Computed values

At the r²SCAN+U level, tetragonal Ca2UF8 (I4/mmm, No. 139) shows a formation energy of -4.10 eV/atom.

At the r²SCAN+rVV10 level, the (201) surface of cubic CoAsS (P213, No. 198) (NM calculation) shows a surface energy of 1.85 J/m2.

According to r²SCAN, with independent particles, hexagonal close-packed Tm has a film's extinction coefficient k at 365 nm of 2.95 and a film's refractive index n at 365 nm of 1.69.

At the HSE06 level, trigonal HgGeTeO6 (P312, No. 149) shows a computed least direct gap of 3.28 eV, a density of 7.41 g/cm³ and an energy above competing phases of -22 meV/atom.

At the r²SCAN+rVV10 level, CuPt-ordered Ga0.5Al0.5As (R3m, No. 160) shows a lattice thermal conductivity along a at 300 K by the Boltzmann equation in r2SCAN of 46.26 W/(m K), a lattice thermal conductivity along b at 300 K by the Boltzmann equation in r2SCAN of 46.26 W/(m K), a lattice thermal conductivity along c at 300 K by the Boltzmann equation in r2SCAN of 39.67 W/(m K), a free path beyond which half of the heat is carried at 300 K by the Boltzmann equation in r2SCAN of 186.7 nm, a mean lattice thermal conductivity with one isotope of each element at 300 K by the Boltzmann equation in r2SCAN of 44.87 W/(m K) and a share of the heat-carrying phonons' scattering that is by four-phonon collisions at 300 K by the Boltzmann equation in r2SCAN of 10.3 %. As measured, Ga0.5Al0.5As (alloy, F-43m) has a thermal conductivity of 11 W/(m K) (alloy).

At the PBEsol level, the (321) surface of tetragonal ScV2Al4 (I4/mmm, No. 139) shows a work function of 4.15 eV.

At the r2SCAN level, Ba5Mg4Zn4 (I4/m) shows a bulk modulus of 23 GPa.

At the PBEsol level, 1T-TiSe2 (P-3m1, No. 164) shows a logarithmic mean energy of the phonons that couple of 15.1 meV, a London penetration depth without defects of 85 nm, a coherence length without defects of 330 nm, a spread of the superconducting gap over the Fermi surface of 113 % and a product of λ and the phonons' mean square energy of 161 meV².

According to r²SCAN+rVV10, wolframite InTaO4 (P2/c, No. 13) has a magnetic moment of 0.00 μB/atom.

At the r2SCAN level, orthorhombic Zr3RhN (Cmcm, No. 63) shows a density of 7.70 g/cm³, an energy above competing phases of -6 meV/atom, a cohesive energy of 6.66 eV/atom and a states at Fermi level of 0.52 per eV per atom.

According to Boltzmann equation in the hybrid HSE06, tetragonal MgCd2ZnSe4 (I-4, No. 82) (temperature: 300) has a mean lattice thermal conductivity at 300 K by the Boltzmann equation in HSE06 of 6.07 W/(m K), a lattice thermal conductivity in its worst direction at 300 K by the Boltzmann equation in HSE06 of 5.67 W/(m K), a ratio of the best direction's lattice thermal conductivity to the worst's at 300 K by the Boltzmann equation in HSE06 of 1.11, a mean width of the phonons, as a share of their frequency, at 300 K by the Boltzmann equation in HSE06 of 1.20 % and a share of the lattice thermal conductivity that is tunnelling between modes at 300 K by the Boltzmann equation in HSE06 of 1.00 %.

At the r²SCAN+U level, francisite-type YCu3O2(SeO3)2Cl shows a bulk modulus of 94 GPa.